Crystal; System; Theory; Remark; Reaction energy to the fully separated products, referenced to the separated reactants [eV]
OH-terminated amorphous HfO₂ (6.7 OH nm⁻²); "reaction O-H* + HfCl4 → O-HfCl3* + HCl at a full inhibitor layer of benzotriazole (bound by benzotriazole + OH* → C6H4N3* + H2O; 4.2 per nm²), less one molecule per cell,, supercell area of 1.19 nm²"; HSE06-D3(BJ)//r2SCAN+rVV10; "not checked against measurements; one patch of a glass that a learned potential made"; -0.76